DFT results

MACE-MPA-0 (machine-learned potential) run on Ba2CoMoO6 (space group Fm-3m) finished: longitudinal wave velocity of the polycrystalline aggregate = 4.916 km/s, isotropic aggregate V_S = 2.209 km/s, Debye temperature Θ_D from the average sound velocity = 307.7 K
PBEsol run on WC-type VC finished: longitudinal wave velocity of the polycrystalline aggregate = 9.234 km/s, isotropic aggregate V_S = 5.090 km/s, Debye temperature Θ_D from the average sound velocity = 810.5 K
PET-OMAD-S+D3(BJ) (machine-learned potential) run on GaAlSb2 (space group Pmm2) finished: longitudinal wave velocity of the polycrystalline aggregate = 4.258 km/s, isotropic aggregate V_S = 2.346 km/s, Debye temperature Θ_D from the average sound velocity = 256.8 K
rev-vdW-DF2 run on B1 CdSe finished: longitudinal wave velocity of the polycrystalline aggregate = 3.907 km/s, isotropic aggregate V_S = 2.070 km/s, Debye temperature Θ_D from the average sound velocity = 241.7 K [observed: CdSe (P63mc): longitudinal speed of sound 3.57 km/s (single crystal, low temperature, resonant Brillouin scattering), transverse speed of sound 1.54 km/s (single crystal, 300 K, piezoelectrically active shear mode), Debye temperature 181 K]
GFN1-xTB (tight binding) run on ZrIr7 (space group Fm-3m) finished: longitudinal wave velocity of the polycrystalline aggregate = 4.066 km/s, isotropic aggregate V_S = 2.288 km/s, Debye temperature Θ_D from the average sound velocity = 298.1 K
PET-MAD-S 1.6 (machine-learned potential) run on Pd3Ga (space group Pm-3m) finished: longitudinal wave velocity of the polycrystalline aggregate = 4.532 km/s, isotropic aggregate V_S = 2.132 km/s, Debye temperature Θ_D from the average sound velocity = 292.0 K
SevenNet-0 (machine-learned potential) run on RbMnC3N3 (space group Fm-3m) finished: longitudinal wave velocity of the polycrystalline aggregate = 4.952 km/s, isotropic aggregate V_S = 1.621 km/s, Debye temperature Θ_D from the average sound velocity = 217.8 K
PBEsol run on Pb3SnS4 (space group Pm-3m) finished: longitudinal wave velocity of the polycrystalline aggregate = 3.816 km/s, isotropic aggregate V_S = 2.144 km/s, Debye temperature Θ_D from the average sound velocity = 242.2 K
PBEsol run on SnGe (space group P63mc) finished: longitudinal wave velocity of the polycrystalline aggregate = 4.141 km/s, isotropic aggregate V_S = 2.391 km/s, Debye temperature Θ_D from the average sound velocity = 258.6 K
SevenNet-l3i5 (machine-learned potential) run on W2CrMn (space group Fm-3m) finished: longitudinal wave velocity of the polycrystalline aggregate = 4.927 km/s, isotropic aggregate V_S = 2.227 km/s, Debye temperature Θ_D from the average sound velocity = 315.6 K
MACE-MPA-0 (machine-learned potential) run on HfCu4Cd (space group F-43m) finished: longitudinal wave velocity of the polycrystalline aggregate = 4.332 km/s, isotropic aggregate V_S = 2.254 km/s, Debye temperature Θ_D from the average sound velocity = 308.1 K
MACE-MPA-0 (machine-learned potential) run on Ba2RuBiO6 (space group Fm-3m) (remark: not the ground state) finished: longitudinal wave velocity of the polycrystalline aggregate = 5.129 km/s, isotropic aggregate V_S = 2.585 km/s, Debye temperature Θ_D from the average sound velocity = 343.6 K
PET-OMat-S (machine-learned potential) run on CoAu7 (space group Fm-3m) (remark: not the ground state) finished: longitudinal wave velocity of the polycrystalline aggregate = 3.022 km/s, isotropic aggregate V_S = 0.967 km/s, Debye temperature Θ_D from the average sound velocity = 126.7 K
SevenNet-l3i5 (machine-learned potential) run on Ba2ZnWO6 (space group Fm-3m) finished: longitudinal wave velocity of the polycrystalline aggregate = 4.983 km/s, isotropic aggregate V_S = 2.463 km/s, Debye temperature Θ_D from the average sound velocity = 340.9 K
SevenNet-0 (machine-learned potential) run on antifluorite K2O (space group Fm-3m) finished: longitudinal wave velocity of the polycrystalline aggregate = 4.467 km/s, isotropic aggregate V_S = 2.511 km/s, Debye temperature Θ_D from the average sound velocity = 294.3 K
PET-OMat-S (machine-learned potential) run on YCrNi4 (space group F-43m) finished: longitudinal wave velocity of the polycrystalline aggregate = 5.316 km/s, isotropic aggregate V_S = 2.741 km/s, Debye temperature Θ_D from the average sound velocity = 381.4 K
PBEsol run on Fe2Ga (space group P-3m1) finished: longitudinal wave velocity of the polycrystalline aggregate = 5.542 km/s, isotropic aggregate V_S = 2.700 km/s, Debye temperature Θ_D from the average sound velocity = 396.0 K
r²SCAN run on Co3IrNi2 (space group P2/m) finished: longitudinal wave velocity of the polycrystalline aggregate = 5.207 km/s, isotropic aggregate V_S = 2.587 km/s, Debye temperature Θ_D from the average sound velocity = 383.3 K
r²SCAN run on TiTa2Mo (space group Fm-3m) finished: longitudinal wave velocity of the polycrystalline aggregate = 4.687 km/s, isotropic aggregate V_S = 2.164 km/s, Debye temperature Θ_D from the average sound velocity = 282.1 K
PET-OMat-S (machine-learned potential) run on HfAgZn2 (space group Fm-3m) finished: longitudinal wave velocity of the polycrystalline aggregate = 3.894 km/s, isotropic aggregate V_S = 1.921 km/s, Debye temperature Θ_D from the average sound velocity = 250.6 K
PBEsol run on TiRh4Zn2Ge (space group I4mm) finished: longitudinal wave velocity of the polycrystalline aggregate = 5.558 km/s, isotropic aggregate V_S = 2.720 km/s, Debye temperature Θ_D from the average sound velocity = 382.4 K
PBEsol run on MnCo (space group Cmmm) (remark: not the ground state; doubtful) finished: longitudinal wave velocity of the polycrystalline aggregate = 6.367 km/s, isotropic aggregate V_S = 3.912 km/s, Debye temperature Θ_D from the average sound velocity = 588.4 K
PET-OMat-S (machine-learned potential) run on Ti15Ru (space group Pm-3m) finished: longitudinal wave velocity of the polycrystalline aggregate = 5.342 km/s, isotropic aggregate V_S = 2.497 km/s, Debye temperature Θ_D from the average sound velocity = 325.5 K
PBEsol run on Cr2Ir2Co2GaSi (space group P-4m2) finished: longitudinal wave velocity of the polycrystalline aggregate = 5.429 km/s, isotropic aggregate V_S = 2.535 km/s, Debye temperature Θ_D from the average sound velocity = 367.4 K
MACE-MPA-0 (machine-learned potential) run on LaAgZn2 (space group Fm-3m) finished: longitudinal wave velocity of the polycrystalline aggregate = 3.397 km/s, isotropic aggregate V_S = 1.472 km/s, Debye temperature Θ_D from the average sound velocity = 177.9 K
PBEsol run on NiGeO3 (space group R32), R32 atomic arrangement with 88% mixed pairs (remark: not the ground state) finished: longitudinal wave velocity of the polycrystalline aggregate = 7.530 km/s, isotropic aggregate V_S = 4.051 km/s, Debye temperature Θ_D from the average sound velocity = 637.2 K
CHGNet 0.3.0 (machine-learned potential) run on CrAl (space group Pm-3m) (remark: not the ground state) finished: longitudinal wave velocity of the polycrystalline aggregate = 5.440 km/s, isotropic aggregate V_S = 1.960 km/s, Debye temperature Θ_D from the average sound velocity = 278.3 K
PET-OMAD-S (machine-learned potential) run on Y4Ir7Si6 (space group Im-3m) finished: longitudinal wave velocity of the polycrystalline aggregate = 5.307 km/s, isotropic aggregate V_S = 3.078 km/s, Debye temperature Θ_D from the average sound velocity = 402.1 K
SevenNet-l3i5 (machine-learned potential) run on TaAgCu4 (space group F-43m), with the lattice vectors of TaRhCu4 finished: longitudinal wave velocity of the polycrystalline aggregate = 5.180 km/s, isotropic aggregate V_S = 2.255 km/s, Debye temperature Θ_D from the average sound velocity = 324.4 K
PBEsol run on Ba2AlBiO6 (space group Fm-3m) finished: longitudinal wave velocity of the polycrystalline aggregate = 5.881 km/s, isotropic aggregate V_S = 3.478 km/s, Debye temperature Θ_D from the average sound velocity = 483.9 K
PBEsol run on Ba2RuZnO6 (space group I4/mmm), with the lattice vectors of Sr2RuZnO6 finished: longitudinal wave velocity of the polycrystalline aggregate = 6.367 km/s, isotropic aggregate V_S = 3.319 km/s, Debye temperature Θ_D from the average sound velocity = 482.2 K
PET-MAD-S 1.6 (machine-learned potential) run on TaRu7 (space group Fm-3m) finished: longitudinal wave velocity of the polycrystalline aggregate = 5.618 km/s, isotropic aggregate V_S = 3.068 km/s, Debye temperature Θ_D from the average sound velocity = 422.3 K